First-principles data

[DFT-PBEsol] cubic CuF6Sb in Fm-3m, No. 225, neutral Cu self-interstitial, vs. pure elements, 32 atoms/cell: formation energy = 2.10 eV
[HSEsol] tetragonal BIr2LaZn2 in P4/mmm, No. 123, Ba-for-La substitution, substituted fraction x = 1/4: density of states within about 0.4 eV of the Fermi level = 0.261 states/eV per atom
[DFT-r2SCAN] trigonal Cu2LiP2Y(10-10) in P-3m1, No. 164, 10.2-Å-thick slab: work function = 4.54 eV
[DFT-r2SCAN] rhombohedral Al3GaIn3N7 in R3m, No. 160, neutral In self-interstitial, cell size N_atoms = 42 (remark: doubtful): net spin moment of the cell = 0.250 μB, largest spin moment on one atom = 0.025 μB
[r2SCAN+D3(BJ)] trigonal HfS2Se2Ta in P-3m1, No. 164, Cl-for-Se substitution, substituted fraction x = 1/8: lattice constant a = 3.570 Å, lattice constant c = 12.18 Å, mean distance from the doped site to its 3 nearest neighbours = 2.713 Å, change in volume per atom = 1.010 %
[HSE12] tetragonal Co3MoTi4(110) in P4/mmm, No. 123, 4.3-Å-thick slab (remark: doubtful): density of states within about 0.2 eV of the Fermi level = 0.457 states/eV per atom
[HSEsol] LaAgCu in C2/m, (001) surface, 11.5 Å film (remark: doubtful: it includes the strain energy of another functional's geometry): surface energy = 1.01 J/m²
[r2SCAN+rVV10] hexagonal AlLa3NiS7 in P6_3, No. 173, As-for-S substitution (site 3 of 3), substituted fraction x = 1/28 (remark: not the ground state): net spin moment of the cell = 7 μB, largest spin moment on one atom = 1.418 μB
[DFT-HSE06] B2 TiRu in Pm-3m, Al substituting for Ru, 1 in 16: density of states within about 0.4 eV of the Fermi level = 0.191 states/eV per atom
[r2SCAN+D3(BJ)-ATM] tetragonal IrLaOSb in P4/nmm, No. 129: formation energy = -1.94 eV per atom
[DFT-r2SCAN] rhombohedral In4MgNi2(11-20) in R-3m, No. 166, 10.7-Å-thick slab: surface energy = 0.93 J/m²
[DFT-r2SCAN] tetragonal ordered ScPt5Sb0.5As0.5 in I4/mmm, No. 139: density = 15.81 g/cm³, mean distance to the nearest neighbour = 2.653 Å, lattice constant a = 5.693 Å, lattice constant c = 14.51 Å, mean distance from Sb to its 8 nearest neighbours = 2.639 Å, mean distance from As to its 8 nearest neighbours = 2.584 Å